At the r2SCAN level, zirconium incorporated on the hafnium sublattice neighboring an oxygen vacancy defect in monoclinic HfO2 (on the O site with 4 Hf neighbours at a mean 2.20 Å, net spin 0 μB at charge 0 and 1 μB at charge -1) (remark: from an extrapolated curve; such values missed their lab check) shows an energy released on relaxing charge state -1 from the equilibrium geometry of charge state 0 to its own of 0.64 eV and a Huang–Rhys factor in charge state -1, starting from the geometry of charge state 0 of 15.
At the RPBE on r2SCAN+rVV10 geometries level, a shorted capacitor of tetragonal (P4mm) PbTiO3 (001) between Pd(001) electrodes (16 cation planes thick, ending in TiO2 below and PbO above, fcc Pd strained to fit the film, abrupt single-domain model) (remark: not checked against measurements; carriers spilled into the film in r2SCAN+rVV10, so barriers and fields reflect a pinned band edge, not the interface) shows a difference in electron barrier height averaged over both contacts (upward minus downward polarisation) of 0.18 eV.